Simulation summary

adsorbate-free Ta (110) facet, Cl atom (in ClSi; bonded to Si) of reacted SiCl4 (split into ClSi (on Ta) and 3 × Cl (on Ta)), surface concentration Γ = 0.81 nm⁻²
functional: RPBE ΔSCF on r²SCAN+rVV10 geometries
remark: its lab check passed, but had no case like this; other products may be lower
Cl 2p3/2 core-level binding energy relative to E_F (calibrated against one experimental peak): 198.92 eV

pristine β-Si3N4(0001), O atom (bonded to C; O-C 1.16 Å) of intact adsorbed dicobalt hexacarbonyl tert-butylacetylene, surface concentration Γ = 0.67 nm⁻²
functional: PBEsol ΔSCF on r²SCAN+rVV10 geometries
remark: its lab check passed, but had no case like this; the surface is metastable, as it has a lower form; partly dissociated, with a bond stretched by over 18%; at best metastable, as a reacted form is lower; a bond of the surface opens
O 1s core ionization energy (relative to the vacuum level of the surface with no adsorbate, calibrated using one experimental peak): 537.68 eV

interface model of orthorhombic Hf0.5Zr0.5O2(100) on a-SiO2, O vacancy (charge +2; 3.0 Å into the amorphous SiO2 from the interface; nearest its centre are O at 2.4 Å, O at 2.6 Å and Si at 2.6 Å) in a stack
functional: PBEsol on HSE06 geometries
remark: atoms' shifts narrowly missed their lab check; one small model of the interface; the alloy is an ordered stand-in
defect-induced O 1s BE shift without final-state effects (one atom 3.4 Å from the defect center, higher signed value of the 2 site types there): 0.72 eV
change in initial-state Si 2p binding energy caused by the defect at one atom 3.4 Å from its centre: 0.49 eV
change in initial-state O 1s binding energy caused by the defect at one atom 3.6 Å from its centre: 0.42 eV
change in initial-state Si 2p binding energy caused by the defect at one atom 3.8 Å from its centre: 0.53 eV

amorphous sp²-BN, reaction B-N + H2S → B-SH + H-N of one molecule with one B-N bond, attack on the B of an BN3 unit at one 1.41 Å bond chosen for a low saddle point, leaving N shared by 3 B at 112° and 123° to that bond
functional: PBE0-D3(BJ) on r²SCAN+rVV10 geometries
remark: the glass is a bond-switching model; the highest of 2 saddles; the attacked bond doesn't fully break
theoretical gamma-point energy gap of the simulation cell at the TS geometry: 4.05 eV

O-vacancy defect near the HfO2(100) (orthorhombic)/SiO2 (amorphous) interface, interface 1, depth 5.7 Å into a-SiO2, 2 silicon neighbors
functional: HISS
remark: one site in one model; a metastable level in HSE06; includes a wider rearrangement of the stack; the same calculation in HSE06 missed its lab check
position of the +2/+1 level above the valence-band top of orthorhombic HfO2: 3.69 eV
position of the +1/0 level above the valence-band top of orthorhombic HfO2: 2.44 eV

normal Si-N bond close to the Si(001)/Si3N4 interface, 1.8 Å into the amorphous Si3N4 from interface 1, total charge 0, reaction: among the atoms of Si-N + H2O, a step that breaks Si-N and O-H and forms Si-O and N-H
functional: HISS
remark: one path at one site in one model; a more direct path may be much lower; more than one step, with one saddle converged; not checked against measurements
E_TS − E(site⁰) − E(H2O, gas): 1.80 eV

bare β-Ga2O3(010), surface O atom (bonded to 4 Ga; 1.6 Å below the adsorbate-free surface's top heavy atom) beside intact adsorbed MoF6, coverage 0.73 per nm²
functional: r²SCAN on r²SCAN+rVV10 geometries
remark: the surface is metastable, as it has a lower form; partly dissociated, with a bond stretched by over 18%; at best metastable, as a reacted form is lower; a bond of the surface opens
Bader effective charge of oxygen in the ground state: -1.31 e
final-state Bader charge of O, including the core-hole charge: -0.82 e

amorphous In-Ga-Zn-O (In:Ga:Zn = 1:4:1), In atom (with a share of the trapped electrons; neighbours O at 2.14, 2.23, 2.42 and 2.47 Å; nearest metal Zn at 2.71 Å; 4.24 Å from the defect) at interstitial H (charge -1; as a hydroxyl; nearest metals Ga at 2.4 Å, Zn at 2.5 Å, Ga at 2.8 Å, In at 2.8 Å and Zn at 3.0 Å)
functional: LAK on r²SCAN geometries
remark: such values missed their lab check, which had only other elements; a learned potential made the glass; metals trap two of the electrons, and in HSE06 such forms are almost never as stable as charge +1
¹¹⁵In nuclear quadrupole coupling constant (C_Q): -366 MHz
quadrupolar asymmetry: 0.37

dissociation of adsorbed CH3CH2OH into adsorbed CH3CHOH and H on C2H5-precovered Ru(0001) (4.9 C2H5 per nm²), slab area 1.02 × 10⁻¹⁴ cm² per cell
functional: harmonic transition-state theory on RPBE//rev-vdW-DF2
remark: the layer has a lower arrangement that the search missed; the barrier may be too high, as the path starts above the reactants' lowest state; the search may have missed a lower arrangement of the layer; the reactant is unbound in this method, so this means little
log10(k_f/s⁻¹) at 200 °C: -1.4
log10(k_f/s⁻¹) at 300 °C: 1.1
log10(k_f/s⁻¹) at 400 °C: 2.8

surface reaction SiHN(CH2CH(CH3)(O))(CH3)2(ads) → dmap(ads) + SiH(ads) on Ni(111), dmap: 1-dimethylamino-2-propoxide
functional: harmonic transition-state theory on rev-vdW-DF2
remark: this method missed its lab check on barriers
log10(k_f/s⁻¹) at 200 °C: 10.8
log10(k_f/s⁻¹) at 300 °C: 11.2
log10(k_f/s⁻¹) at 400 °C: 11.5
log10(k_rev/s⁻¹) at 300 °C, per site at unit coverages: 7.6

a-In-Zn-O (cation ratio In:Zn = 5:1), Zn atom (bonded to 5 O at 1.99 to 2.15 Å), melt-quench model no. 3, without defects
functional: DFT-r2SCAN
remark: such values missed their lab check; a learned potential made the glass
C_Q (e²qQ/h) of ⁶⁷Zn: -11.2 MHz
quadrupolar asymmetry: 0.66

monoclinic HfO2 (P21/c), In on Hf's site next to N on O's site, charge +3, spin 1/2, on the O site with 3 Hf at a mean 2.08 Å, about C1 symmetry, nucleus: O with 1 N at 1.34 Å, 2 Hf at 2.23 to 2.50 Å and 1 In at 2.25 Å, 1.34 Å from the atom with the most spin
functional: DD-PBE0 on HSE06 geometries
isotropic part of the ¹⁷O hyperfine tensor: -19.1 MHz
anisotropic part b of the ¹⁷O hyperfine interaction (A∥ = a_iso + 2b): -31.7 MHz
¹⁷O quadrupolar coupling constant C_Q: -11.3 MHz
Voronoi spin population of the atom: 0.169 electrons